First-principles data

We ran r2SCAN meta-GGA on HfZr2Zn (P4/mmm) and found that its states at the Fermi level per eV per atom of its element (Hf 5d) is 0.68, its states at the Fermi level per eV per atom of its element (Zr 4d) is 1.27 and its states at the Fermi level per eV per atom of its element (Zn 3d) is 0.014. We ran r2SCAN meta-GGA on Cu6GaSn (P-6m2) and found that its states at the Fermi level per eV per atom of its element (Cu 3d) is 0.11, its states at the Fermi level per eV per atom of its element (Ga 4s) is 0.087, its states at the Fermi level per eV per atom of its element (Ga 4p) is 0.51, its states at the Fermi level per eV per atom of its element (Sn 5s) is 0.082 and its states at the Fermi level per eV per atom of its element (Sn 5p) is 0.45. When Ba4IrBr4 (C2/m) is calculated with r2SCAN+rVV10, the states at the Fermi level per eV per atom of its element (Ba 5d) is 0.58, the states at the Fermi level per eV per atom of its element (Ir 5d) is 0.060 and the states at the Fermi level per eV per atom of its element (Br 4p) is 0.031. We ran r2SCAN meta-GGA on Ni10ZnP3 (P-3m1) and found that its states at the Fermi level per eV per atom of its element (Ni 3d) is 0.48, its states at the Fermi level per eV per atom of its element (Zn 3d) is 0.005 and its states at the Fermi level per eV per atom of its element (P 3p) is 0.24. When TlCa3I8 (R-3m) is calculated with r2SCAN+rVV10, the states at the Fermi level per eV per atom of its element (Tl 6s) is 1.20, the states at the Fermi level per eV per atom of its element (Tl 6p) is 0.011, the states at the Fermi level per eV per atom of its element (Ca 3d) is 0.054 and the states at the Fermi level per eV per atom of its element (I 5p) is 0.31. When Ba2Nb5O9 (P4/mmm) is calculated with r2SCAN meta-GGA, the states at the Fermi level per eV per atom of its element (Ba 5d) is 0.020, the states at the Fermi level per eV per atom of its element (Nb 4d) is 0.39 and the states at the Fermi level per eV per atom of its element (O 2p) is 0.028. When Sr2ZnIn (Fm-3m) is calculated with r2SCAN meta-GGA, the states at the Fermi level per eV per atom of its element (Sr 4d) is 0.59, the states at the Fermi level per eV per atom of its element (Zn 3d) is 0.008, the states at the Fermi level per eV per atom of its element (In 5s) is 0.025 and the states at the Fermi level per eV per atom of its element (In 5p) is 1.41. We ran r2SCAN+rVV10 on La4ScTe7 (Cm) and found that its states at the Fermi level per eV per atom of its element (La 5d) is 0.31, its states at the Fermi level per eV per atom of its element (La 4f) is 0.053, its states at the Fermi level per eV per atom of its element (Sc 3d) is 0.52, its states at the Fermi level per eV per atom of its element (Te 5s) is 0.001 and its states at the Fermi level per eV per atom of its element (Te 5p) is 0.023. We ran r2SCAN meta-GGA on MgZr4Rh5 (P4/mmm) and found that its states at the Fermi level per eV per atom of its element (Zr 4d) is 0.74 and its states at the Fermi level per eV per atom of its element (Rh 4d) is 0.58. When Ca2YPt9 (R-3m) is calculated with r2SCAN meta-GGA, the states at the Fermi level per eV per atom of its element (Ca 3d) is 0.14, the states at the Fermi level per eV per atom of its element (Y 4d) is 0.38 and the states at the Fermi level per eV per atom of its element (Pt 5d) is 0.54. When TiV3 (P4/nmm) is calculated with r2SCAN meta-GGA, the states at the Fermi level per eV per atom of its element (Ti 3d) is 1.03 and the states at the Fermi level per eV per atom of its element (V 3d) is 0.98. We ran r2SCAN meta-GGA on Mo2Al13 (P-1) and found that its states at the Fermi level per eV per atom of its element (Mo 4d) is 0.51 and its states at the Fermi level per eV per atom of its element (Al 3p) is 0.14.